Σ3(112) twin boundary in rhodium with chlorine atoms occupying interstitial positions 1 and 3 by PET-MAD (a learned potential) → segregation energy per point defect -1.54 eV, grain boundary excess energy -1.94 J/m^2, excess volume per unit area 2.13 Å
O adlayer on a monolayer Cu film on the Pd(111) substrate by the mean of r2SCAN and BEEF-vdW → oxygen adsorption energy (θ = 1/4 ML) -1.81 eV, differential adsorption energy of oxygen on going from 1/4 to 1/2 monolayer -0.96 eV, surface–subsurface layer swap energy with adsorbed O 0.13 eV/atom
B_Si at the a-Ti0.50Si0.50/Si contact (plane 5, site 1, 4 Si neighbours, sample 26) by r2SCAN (VASP, relaxed, k points: 4) → segregation energy with respect to a bulk site -0.61 eV, electron barrier height shift 0.841 eV, volume change on adding the dopant -11.9 Å3
a Σ7(123) grain boundary in W with H in hole 2 by PET-MAD (a learned potential) → segregation energy per point defect -1.00 eV, grain boundary excess energy 1.42 J/m^2, excess volume per unit area 0.348 Å
Sb for Si in plane 4 (site 1, with 4 Si as neighbours) at a contact of amorphous Ti0.33Si0.67 on Si, sample 3 by HSE06 + SOC → segregation energy with respect to a bulk site -0.39 eV, electron barrier height shift -1.027 eV
Si hop via Si⁰-Si²⁺-O at a thick, -3.0%-strained Si(001)/SiO2 interface (model A, entry #18, 2.41 Å Si-Si bond, 135° Si-O-Si angle) by PET-MAD (a learned potential) → energy after the jump minus energy before 0.210 eV
Co Σ19(331) GB with F substituting for Co at the open site by r2SCAN (our DFT code, mesh ang: 32, transmission mesh ang: 130) → GB resistance-area product (RA) 1.543 fΩ m²
reaction HF + (H3C)3Si–OH → products by CCSD(T) (Psi4, jul-cc-pV(D+d)Z) → energy change of the reaction -0.530 eV
Si¹⁺–Si¹⁺–O diffusion pathway for B in Si(110)/SiO2 interface model A (entry 30, d_Si–Si = 2.36 Å, θ_Si–O–Si = 143°) strained by -1.2% by r2SCAN (VASP, relaxed, mesh: 3) → diffusion barrier 1.01 eV
W Σ9(114) GB (form II) + Cl_W (loose site) by r2SCAN (our DFT code, on a learned potential's structure, mesh ang: 32) → segregation energy per point defect -2.34 eV
As for Si in plane 2 (site 7, with 2 Ti and 4 Si as neighbours) at a contact of amorphous Ti0.50Si0.50 on Si, wide sample 1 by r2SCAN (our DFT code, on VASP's structure) → segregation energy with respect to a bulk site -0.57 eV, electron barrier height shift -0.068 eV
insertion of GaF into the H3Si–PH2 bond by CCSD(T) at the basis limit → dissociation energy of the complex back to reactants 14.64 kJ mol⁻¹, E(TS) − E(separated reactants) for insertion 153.96 kJ mol⁻¹, net energy change from reactants to products -18.13 kJ mol⁻¹
Ru (11-24) grain boundary (structure 2) by LDA (CP2K, unrelaxed, basis: double-ζ polarised, grid ry: 600, mesh ang: 28, reach ang: 12, transmission mesh ang: 130) → GB resistance-area product (RA) 0.731 fΩ m²
P migration in the +1 charge state along the Si⁴⁺-O-Si⁴⁺ bridge in amorphous SiO2 (model F, bridge 20, Si-O-Si angle 129°) by HSE → ΔEf referenced to the atom in the Si crystal and the host at the same charge q 1.35 eV
Se-doped a-Ti0.33(Si,Ge)0.67/Si0.5Ge0.5 contact sample 4 (dopant on Si site 1, plane 4, coordination: 1 Ge + 3 Si) by HSE06 + SOC → segregation energy with respect to a bulk site -0.39 eV, electron barrier height shift -0.523 eV
Ga_Si point defect in layer 2 of Si0.5Ge0.5/a-Ti0.50(Si,Ge)0.50 interface sample 2 (site 2, coordination environment: 1 Ti, 2 Ge, 2 Si) by r²SCAN → volume change on adding the dopant -3.09 Å3, residual energy after dopant removal 0.0027 eV, absolute value of the volume change that persists after the dopant is removed 1.2 Å3